Simulation summary

| formula | symmetry | case | method | remark | result |
|---|---|---|---|---|---|
| amorphous In-Ga-Zn-O (In:Ga:Zn = 1:4:1) | - | In atom (neighbours O at 2.15, 2.16, 2.17, 2.23, 2.26 and 2.34 Å; nearest metal Ga at 3.10 Å; 4.9 Å from the defect) at an O vacancy holding one H (charge 0; as H on metal; the missing O was bonded to 2 Ga and 1 Zn; nearest metals Ga at 1.7 Å, Ga at 2.0 Å, Zn at 2.2 Å, Ga at 3.3 Å and Ga at 3.3 Å) | LAK on r2SCAN geometries | not checked against measurements; a learned potential made the glass; it may ionize in a larger cell; the isotropic part lacks core polarization; this form is never the stable one in HSE06 | isotropic ¹¹⁵In hyperfine coupling 244 MHz; principal ¹¹⁵In hyperfine value (smallest in size) 241 MHz; principal ¹¹⁵In hyperfine value (middle in size) 242 MHz; principal ¹¹⁵In hyperfine value (largest in size) 250 MHz |
| neutral aqueous hydrolysis of GaCl₂(H₂O)–PH₂ (a cluster mimicking GaP) at the Ga–P bond | - | hydrolysis in pure H₂O, 3 explicit waters in addition to the reactants | PBE0-D3(BJ)/SMD//B3LYP-D4 | this method missed its lab check; includes the metal's uptake of water; the metal may hold too few waters | Gibbs energy of the reactant complex relative to the separated reactants (25 °C) -12.0 kJ/mol; Gibbs energy of the first transition state relative to the separated reactants (H transfer, 25 °C) 38.9 kJ/mol; Gibbs energy of the intermediate relative to the separated reactants (with the bond whole and no new group other than water on the metal, 25 °C) 17.1 kJ/mol; Gibbs energy of the product complex relative to the separated reactants (25 °C) -5.8 kJ/mol |
| YNi₂B₂ | C2/c, No. 15 | r2SCAN-relaxed structure, b < c < a | r2SCAN + spin-orbit coupling + Boltzmann transport with a constant mean free path | not checked against measurements | transverse orbital magnetoresistance Δρ/ρ (averaged over three axes, with field times mean free path at 100 T nm) 1.3 %; transverse orbital magnetoresistance Δρ/ρ (averaged over three axes, with field times mean free path at 1000 T nm) 43 %; longitudinal orbital magnetoresistance Δρ/ρ (averaged over three axes, with field times mean free path at 100 T nm) 0.60 %; longitudinal orbital magnetoresistance Δρ/ρ (averaged over three axes, with field times mean free path at 1000 T nm) 17 % |
| CC(O)O/Mo(110) | - | - | optB88-vdW//rev-vdW-DF2 | the same calculation in rev-vdW-DF2 missed its lab check | formation energy (against CH4(g), H2O(g) and H2(g)) 1.72 eV |
| the reaction Al(N(CH3)2)I2* → AlI2* + N(CH3)2* on Al-terminated Al3Ti(110) | - | - | harmonic transition-state theory on r2SCAN+rVV10//rev-vdW-DF2 | the same calculation in rev-vdW-DF2 missed its lab check on barriers | log10 of the forward rate constant in s⁻¹ (200 °C) 4.1; log10 of the forward rate constant in s⁻¹ (300 °C) 5.7; log10 of the forward rate constant in s⁻¹ (400 °C) 6.9; log10 of the backward rate constant in s⁻¹ (300 °C, per site at unit coverages) 7.0; log10 of the reaction probability per collision from the gas (300 °C) 0.0 |
| rock salt-type AlN:Sc (29.2% of cations) | - | zero pressure, one Al₃₄Sc₁₄N₄₈ SQS | r2SCAN+rVV10 | - | mean Bader charge of Al 2.53 e; mean Bader charge of Sc 1.89 e; mean Bader charge of N -2.34 e |
| an isolated pair of neutral Mg and Ni atoms | - | lowest electronic state found, relative to the separate atoms | scalar-relativistic CCSD(T) | not checked against measurements; less sure, as one determinant describes the pair poorly | interaction energy (1.2 Å apart) 20.32 eV |
| a-HfO₂ with a surface OH coverage of 6.7 per nm² | - | tetrakis(ethylmethylamido)hafnium adsorbed on a full inhibitor layer of trimethoxy(propyl)silane (bound by Si(nPr)(OMe)3 + H* → SiC5H13O2* + CH4O; 2.5 per nm²), 1.19 nm² surface unit cell | rev-vdW-DF2//r2SCAN+rVV10 | not checked against measurements; one patch of a glass that a learned potential made | molecular adsorption energy (negative if bound) -0.68 eV |
| amorphous Ga-Zn oxide (Ga:Zn = 2:1) | - | Zn atom (neighbours O at 1.92, 1.96, 1.97 and 1.99 Å; H at 1.77 Å; nearest metal Ga at 2.91 Å; 1.77 Å from the defect) at an O vacancy holding two H (charge +1; as two H on metals; the missing O was bonded to 2 Ga and 2 Zn; nearest metals Ga at 2.2 Å, Zn at 2.4 Å, Ga at 2.4 Å, Zn at 2.6 Å and Ga at 3.6 Å) | r²SCAN | a learned potential made the glass; the isotropic part lacks core polarization; this form is never the stable one in HSE06 | isotropic ⁶⁷Zn hyperfine coupling -38.8 MHz; principal ⁶⁷Zn hyperfine value (smallest in size) -23.8 MHz; principal ⁶⁷Zn hyperfine value (middle in size) -37.4 MHz; principal ⁶⁷Zn hyperfine value (largest in size) -55.1 MHz |
| reaction HCl* → Cl* + H* on Si-terminated tetragonal MoSi2(112) precovered with 4.8 Cl per nm² | - | 1.24 nm² surface supercell | r2SCAN+rVV10//rev-vdW-DF2 | not checked against measurements; the surface itself rearranges; the layer rearranges into a higher form than its reference, and a lower one may exist | reaction energy (each species adsorbed separately) -1.08 eV |
| c-Si | - | nearest-neighbor Al_Si–Coᵢ pair, ground-state structure at each charge state q | HSE06 | - | relaxation volume (charge 0) 8.2 Å³; slope of the formation energy with tensile biaxial strain in the (001) plane (charge 0) -63 meV/%; slope of the formation energy with tensile strain under uniaxial stress along [110] (charge 0, minimum over orientations) -37 meV/%; slope of the formation energy with tensile strain under uniaxial stress along [110] (charge 0, maximum over orientations) -22 meV/% |
| wurtzite Al₀.₈₃Sc₀.₁₇N alloyed with In at 12.5% of the cation sites | - | zero pressure, one Al₃₄Sc₈In₆N₄₈ SQS | r²SCAN | the same calculation in r2SCAN+rVV10 missed its lab check | optical permittivity perpendicular to c 4.86; optical permittivity along c 5.07 |
| 4H-SiC | - | nearest-neighbor Mg_Si–Va_C pair, 4H polytype, charge +1, spin 1/2, on the hexagonal site of Si and the quasi-cubic site of C, about C1 symmetry, nucleus: Si with 4 C at 1.85 to 1.89 Å, 1.85 Å from the atom with the most spin, mean of 2 alike | PBEsol on HSE06 geometries | the isotropic part lacks core polarization | isotropic ²⁹Si hyperfine coupling a 15.0 MHz; axial ²⁹Si hyperfine coupling b (A∥ = a + 2b) -1.00 MHz |
| Sr-doped polar orthorhombic Hf₀.₅Zr₀.₅O₂ (Pca2₁) with Sr on 9.38% of cation sites and charge-compensating vacancies on 4.69% of O sites | - | cell relaxed to zero stress, single Zr₁₅Hf₁₄Sr₃O₆₁ SQS, all units switched together via the tetragonal structure | HSE06 on r2SCAN+rVV10 geometries | not checked against measurements; the tetragonal structure is distorted; the reversed state isn't stable | barrier to reach the tetragonal phase 19.7 meV per formula unit |
| α-GaN | - | Ga_N, charge -1, spin 1/2, about Cs symmetry, nucleus: N with 4 Ga at 1.91 to 1.98 Å, 3.27 Å from the atom with the most spin | r2SCAN on HSE06 geometries | in a test radical the isotropic part was over 25% off the all-electron value | isotropic ¹⁴N hyperfine coupling a 10.5 MHz; axial ¹⁴N hyperfine coupling b (A∥ = a + 2b) 1.67 MHz |
| B- and P-doped silica glass with B:P:Si = 3:2:14 (simulated as Si₂₈B₆P₄O₇₅) | - | reaction Si-O + H2 → Si-H + H-O of one molecule with one Si-O bond, single 1.61 Å bond picked for low TS energy, attacked Si 4-fold coordinated by O, leaving O 2-fold coordinated by Si, bond angle at that O 149° | r2SCAN+rVV10 | barely checked against measurements; the glass is a bond-switching model; other bonds change too; probably about 0.2 eV too low, to judge by coupled cluster on molecules | transition-state energy (relative to the free gas and the empty glass) 1.73 eV; activation barrier (from the molecule's lowest state beside the bond) 1.61 eV |